First-principles data

rhombohedral Hf2CN (R-3m), +3% [0001] uniaxial strain, lateral dimensions fixed; LDA; density of states within about 0.2 eV of the Fermi level 0.235 states/eV per atom; mean Fermi velocity 8.807 10⁵ m/s; energy relative to the unstrained cell 15.76 meV/atom; uniaxial stress, positive in tension 14.83 GPa
hexagonal TiWGe (P-62m); r2SCAN; lattice constant a 7.028 Å; lattice constant c 3.306 Å; density 10.72 g/cm³; mean distance to the nearest neighbour 2.591 Å; shortest distance from W to its first shell of neighbours 2.495 Å; longest distance from W to its first shell of neighbours 2.612 Å